First-principles data

According to HISS, an O vacancy with added NH near the interface of SiO2 on the polar faces of 4H-SiC (model 3) (0.8 Å into a-SiO₂ from interface 1, SiO₂/4H-SiC(0001) (Si face)) (remark: one site in one model; shallow levels aren't counted) has a stable charge state across the 4H-SiC band gap of 0.00 e.